formula, system, method, remark, thermodynamic threshold (T = 0 K) [eV]
the gas-phase dissociative electron attachment e⁻ + nBuOH → CH3CH2CH2CHOH⁻ + H, parent molecule: 1-butanol, B2GP-PLYP-D3(BJ)//ωB97X-D3(BJ), not checked against measurements, 4.12
gas-phase dissociative ionization e⁻ + Pt(CO)2(SMe2) → Pt(CO)2⁺ + Me2S + 2 e⁻, -, r²SCAN-D4//ωB97X-D3(BJ), not checked against measurements, 10.21
gas-phase dissociative ionization e⁻ + InMe2(OtBu) → InMe(OtBu) + CH3⁺ + 2 e⁻, -, PBE0-D3(BJ)//ωB97X-D3(BJ), not checked against measurements, 12.50
the gas-phase dissociative electron attachment e⁻ + ZnCl(OAc) → Zn(OAc)⁻ (rearranged) + Cl, -, ωB97M-V//ωB97X-D3(BJ), not checked against measurements, 2.65
the gas-phase dissociative ionization e⁻ + NCl → N⁺ + Cl + 2 e⁻, -, r²SCAN-D4//ωB97X-D3(BJ), not checked against measurements, 17.82
electron attachment to an isolated AlF(NH2) molecule with dissociation into neutral AlF and the NH2⁻ anion, -, B2GP-PLYP-D3(BJ)//ωB97X-D3(BJ), not checked against measurements, 1.73
gas-phase dissociative electron attachment e⁻ + RhCp2 → RhCp + Cp⁻, -, r²SCAN-D4//ωB97X-D3(BJ), not checked against measurements, 2.16
reaction GaCl3(CO)(g) + e⁻ → GaCl2(CO)⁺(g) + Cl⁻(g) + e⁻, -, r²SCAN-D4//ωB97X-D3(BJ), not checked against measurements, 8.21
gas-phase dissociative electron attachment e⁻ + InMe(OMe) → In(OMe) + CH3⁻, -, PBE0-D3(BJ)//ωB97X-D3(BJ), not checked against measurements, 0.75
reaction RuOF(g) + e⁻ → RuO⁺(g) + F⁻(g) + e⁻, -, ωB97M-V//ωB97X-D3(BJ), not checked against measurements; a ground state's spin is unsure, 9.79
gas-phase dissociative ionization e⁻ + Ir(MeCp)(C2H4) → Ir(MeCp)⁺ + C2H4 + 2 e⁻, -, PBE0-D3(BJ)//ωB97X-D3(BJ), not checked against measurements, 9.34
the gas-phase dissociative ionization e⁻ + HtBu-amd → (CH3)3CNHC(CH2)NC(CH3)3 + H⁺ + 2 e⁻, "parent molecule: N,N'-di-tert-butylacetamidine", PBE0-D3(BJ)//ωB97X-D3(BJ), -, 17.57